HfO$_{2}$ (Pca2$_{1}$), O-site vacancy, on O bonded to 4 Hf at 2.18 Å on average, magnetization 0 μB per cell at charge +2 and 1 μB per cell at charge +1, not the lowest-energy form at charge +1 by r²SCAN (remark: this method missed its lab check) -> (2+/+) charge transition level above the VBM 2.95 eV, (2+/+) charge transition level below the CBM 1.99 eV
amorphous InGaZnO4, Zn atom (bonded to 4 O; 3.43 Å from the defect) at interstitial H (charge -1; as a hydroxyl; nearest metals Zn at 2.6 Å, Zn at 2.7 Å, In at 2.7 Å, In at 2.9 Å and Zn at 3.4 Å) by r²SCAN (remark: such values missed their lab check; a learned potential made the glass; it may ionize in a larger cell; metals trap two of the electrons, and in HSE06 such forms are almost never as stable as charge +1) -> ⁶⁷Zn NQCC (C_Q) -21.8 MHz, electric field gradient asymmetry parameter 0.63